DFT results

According to DFT-PBEsol, FeGe2 [I4/mcm] (+1% uniaxial strain along [100]) has a net moment of 0.4 μB/atom.

According to PET-OMat-S (machine-learned potential), tetragonal CaAuZn2Ge [I4mm] has an energy of formation of -0.5 eV/atom.

According to DFT-PBEsol, TaTiW2 [P42/mmc] has a density of states within about 0.4 eV of the Fermi level of 1.138 states/eV per atom and an energy relative to the Fm-3m order of 10.30 meV/atom.

At the DFT-HSE06 level, triclinic Hf4CN2 [P1] (P1 order with 25% unlike pairs) (remark: doubtful: it includes the strain energy of another functional's geometry) shows an energy of formation of -1.3 eV/atom.